DFT results

Within r2SCAN+rVV10, the (110) facet of Ge (film thickness: 6.1 Å, termination: H) (remark: doubtful: it includes the strain energy of another functional's geometry) is found to have a surface energy relative to the bulk and H2 molecules of 0.431 J/m².
Within GGA-PBEsol, the (11-20) facet of ordered Si0.5Ge0.5 [P-3m1] (film thickness: 7.9 Å, termination: H) (remark: doubtful: it includes the strain energy of another functional's geometry) is found to have a surface energy relative to the bulk and H2 molecules of 0.251 J/m².